Computed values

## Ni2Cu (space group P-3m1, No. 164), +0.75% (0001) biaxial strain
PET-OMat-S (machine-learned potential) results
mean atomic volume: 11.2 Å^3/atom

## Ag4CdHgSn2S4Se4 (space group P1)
HSE06 results
theoretical E_g: 0.89 eV

## MgCdSe2 (space group C2/m, No. 12)
HSE06 results
theoretical E_g: 1.07 eV

## BaSrCaPbSe4 (space group P-1, No. 2), P-1 ordering
HSE06 results
relative energy vs. P2/m ordering: -11.88 meV per atom

## Co2CuSi2 (space group R3m, No. 160)
RPA@r²SCAN results
remark: doubtful: it includes the strain energy of another functional's geometry
ΔH_f: -0.11 eV/atom

## Zr2WTi2C5 (space group R3m, No. 160)
PET-OMat-S (machine-learned potential) results
ΔH_f: -0.69 eV/atom

## rutile vanadium(IV) oxide, shear strain of +2.25% between the [110] and [001] directions
mBEEF results
density of states within about 0.2 eV of the Fermi energy: 0.448 states/eV per atom
spin polarisation in the vicinity of the Fermi level: 100 %
maximum local spin moment: 1.186 μB

## TiMnIrSn (space group F-43m, No. 216)
r2SCAN results
conduction-band effective mass: 0.70 m_0

## COSe (space group R3m, No. 160)
DD-RSH-CAM results
theoretical E_g: 7.05 eV

## MoTaS4 (space group P-6m2)
r²SCAN+rVV10 results
density of states within about 0.2 eV of the Fermi energy: 0.389 states/eV per atom

## Co4NiPt4Cu (space group Cm, No. 8), pressurized to 4.5 GPa
HSE06 results
density of states within about 0.2 eV of the Fermi energy: 0.339 states/eV per atom
spin polarisation in the vicinity of the Fermi level: -21.62 %
maximum local spin moment: 2.292 μB

## Au3PO4 (space group P-43m)
vdW-DF2 results
mean atomic volume: 16.6 Å^3/atom